DFT results

Task: estimate the DFT (PBEsol) result for Ni3 Ru1 Y4 in P4/mmm.
Answer: electronic DOS in a window of about ±0.2 eV centered on the Fermi energy 0.521 states/eV per atom, Voigt–Reuss–Hill shear modulus 43.03 GPa, Young's modulus E in the Hill approximation 112.9 GPa, c$_{11}$ 176.8 GPa, c$_{12}$ 59.14 GPa and c$_{13}$ 66.62 GPa

Task: estimate the r²SCAN+rVV10 result for Cu1 Ge1 Mn2 in P4/mmm.
Answer: electronic DOS in a window of about ±0.4 eV centered on the Fermi energy 0.618 states/eV per atom, degree of spin polarisation around E$_{F}$ -33.42 % and largest atomic spin magnetic moment 3.225 Bohr magnetons